Crystal	Space group	Case	measured	Method	Remark	Result
MgCd2ZnO4	Imma	Al atom occupying a Zn lattice site, under the most favorable growth conditions for the defect	-	r2SCAN with HSE06 band edges	further charges may be stable	formation energy with Fermi level in mid gap -0.62 eV
AgIO3	Pca21	on the r2SCAN+rVV10 structure	band gap 3.4 eV (approximate value)	G0W0 and the Bethe-Salpeter equation, for the lowest exciton, which may be dark or indirect	-	computed optical gap 3.81 eV
YPtAl5	P4/mmm	-	-	r2SCAN	-	field gradient Vzz (Pt) 4.93 ×10²¹ V/m²; field gradient's asymmetry (Pt) 0.00
V2Fe3Ge2	R3m	-	-	r2SCAN	-	hole polaron mass 1.7 m_e
BaTi4Se8	R-3m	-	-	HSE06	-	computed band gap 0.13 eV
CaLa2S4	I-42d	-	CaLa2S4 (Th3P4 type, I-43d): band gap 2.7 eV (powder)	GW (G0W0@r2SCAN)	-	computed least direct gap 3.52 eV; computed band gap with spin-orbit coupling 3.47 eV; computed least direct gap with spin-orbit coupling 3.47 eV
Pt2ZnIn	I4/mmm	-	-	r2SCAN	-	field gradient Vzz (Pt) 13.3 ×10²¹ V/m²; field gradient's asymmetry (Pt) 0.00
YAu2Zn	R-3m	197Au Mössbauer spectroscopy	-	r2SCAN	-	quadrupole splitting (Au) 1.66 mm/s; field gradient Vzz (Au) 15.6 ×10²¹ V/m²; field gradient's asymmetry (Au) 0.00
Pnma LaAsTe(001) on Cmce Ba5Sb4(001)	-	-	-	r2SCAN+rVV10 with HSE06 band edges	this method missed its lab check	valence offset (film less substrate) -0.18 eV
TiCoRuAl	F-43m	p-type carriers	-	HSE06 + SOC	-	Seebeck coefficient at 600 K (doping 1e+18 per cm³) 578 μV/K; Seebeck coefficient at 600 K (doping 1e+19 per cm³) 388 μV/K; Seebeck coefficient at 600 K (doping 1e+20 per cm³) 202 μV/K; Seebeck coefficient at 600 K (doping 1e+21 per cm³) 70 μV/K
CoNi3Al4	P4/mmm	-	-	r2SCAN	-	Neel temperature 163 K; mean field temperature 217 K; magnon bandwidth 263 meV; fastest magnon speed 46 km/s; slowest magnon speed 33 km/s
ZrAs2	Pnma	p-type carriers	-	HSE06 + SOC	-	Seebeck coefficient at 600 K (doping 1e+20 per cm³) -3 μV/K
Nb2CrFe	P4/mmm	-	-	r2SCAN + SOC	-	orbital moments (spins along a, Nb) -0.014 μB; orbital moments (spins along a, Cr) 0.006 μB; orbital moments (spins along a, Fe) 0.043 μB
cubic antiperovskite Sr3SnO	-	interstitial H	-	HSE06	further charges may be stable	transition level above valence band (+1/-1) 0.10 eV; transition level below conduction band (+1/-1) 0.06 eV
BaSrZn2O2Se2	P3m1	La on Ba's site, in the growth that favours it most	-	r2SCAN with HSE06 band edges	further charges may be stable	formation energy with Fermi level at valence band top (charge +1) -2.12 eV; formation energy with Fermi level at valence band top (charge 0) 0.99 eV
BaIrF6	R-3	-	-	r2SCAN	-	field gradient Vzz (Ir) 45.7 ×10²¹ V/m²; field gradient's asymmetry (Ir) 0.00
MnSnSb	Fddd	-	-	r2SCAN + SOC	-	magnetic anisotropy constant 0.97 MJ/m³; magnetic anisotropy energy 0.39 meV per magnetic atom; magnetic anisotropy field 4.2 T; magnetic hardness parameter 1.90; bound on the energy product 68 kJ/m³
a-Zr–Al–Si (57 at.% Zr, 8 at.% Al and 35 at.% Si)	-	-	-	r2SCAN	a learned potential made the glass; the density missed its lab check	Young's modulus 124.743 GPa; mean coordination by solid-angle shells 11.703; mean bond length by solid-angle shells 3.007 Å
LiAg2PbF8	P1	-	-	r2SCAN	-	hole mass (at 16° from c) 5.6 m_e; hole mass (at 23° from the normal to the ac plane) 31 m_e; hole mass (at 23° from a) 34 m_e
Ba3Ge2N2	P21/m	electrons	-	HSE06 + SOC	-	highest power factor over relaxation time (300 K) 0.24 ×10¹⁰ W/(m K² s); highest power factor over relaxation time (600 K) 0.98 ×10¹⁰ W/(m K² s)
GaCrF3	P-1	-	-	r2SCAN + SOC	-	orbital moments (spins along [1 0.69 0.18], Cr) -0.031 μB; orbital moments (spins along [0.15 −0.06 1], Cr) -0.011 μB
K3O	R-3	-	-	r2SCAN+rVV10	-	cohesive energy 2.30 eV/atom; density 1.40 g/cm³
Y6AuBi2	P-62m	197Au Mössbauer spectroscopy	-	r2SCAN+rVV10	-	quadrupole splitting (Au) 1.48 mm/s; field gradient Vzz (Au) 13.9 ×10²¹ V/m²; field gradient's asymmetry (Au) 0.00
Sc2RhPt9	P4/mmm	-	-	r2SCAN	-	Curie temperature 205 K; mean field temperature 270 K; Curie Weiss temperature 204 K
Li4CuOsO6	C2	-	-	r2SCAN shifted to the HSE06 gap	-	direct absorption at 589 nm 40 per μm
ZnSnSbAs	Cc	Nb atom occupying a Sn lattice site	-	HSE06	-	transition level above valence band (0/-1) 0.35 eV; transition level below conduction band (0/-1) 0.17 eV
BaAuIn2Al	I4mm	-	-	r2SCAN	-	field gradient Vzz (Au) -9.94 ×10²¹ V/m²; field gradient's asymmetry (Au) 0.00
Ba4Ti3O10	Fmm2	F on O's site, site 8c at 0 0.2 0.52, in the growth that favours it most	-	r2SCAN with HSE06 band edges	further charges may be stable	formation energy with Fermi level at valence band top (charge 0) -0.10 eV
RbCdBe2F8	C2/m	-	-	r2SCAN shifted to the HSE06 gap	-	Abbe number 7.2
SiSeS	C2/m	Mn atom occupying a Si lattice site, under the most favorable growth conditions for the defect	-	r2SCAN+rVV10 with HSE06 band edges	-	formation energy with Fermi level in mid gap 1.38 eV
Na2HfSi2O7	P-1	Hf on Na's site, site 2i at 0.26 0.15 0.51, in the growth that favours it most	-	r2SCAN with HSE06 band edges	further charges may be stable	formation energy with Fermi level in mid gap 0.68 eV
MoMnSi	P-62m	-	-	r2SCAN + SOC	-	orbital moments (spins along c, Mn) 0.038 μB; orbital moments (spins along [210], Mn) 0.032 μB